Calculated properties

At the SevenNet-0 (machine-learned potential) level, trigonal Ru3As2 (P-3m1, No. 164) shows an enthalpy of formation of -0.09 eV atom⁻¹.

According to r2SCAN meta-GGA, tetragonal Zn3Sc2Os (P4/mmm, No. 123) (cell parameters taken from Mg3Sc2Os) has a lowest ω_opt(Γ) (< 0 if imaginary) of 21.10 cm^-1.

According to DFT (PBEsol), Nb6IrSn (Pm-3) has a mean atomic volume of 17.4 Å3/atom.

At the SevenNet-0 (machine-learned potential) level, hexagonal MoNiRu (P-6m2, No. 187) shows a lowest ω_opt(Γ) (< 0 if imaginary) of -81.91 cm^-1.